compound	system	method	remark	QB(Ru) [e]	M_tot [μB]
added Ru atom in a-ZrSiO4	q = +2, average of the lowest-energy sites of the cells	r²SCAN	a learned potential made the glass	1.23	3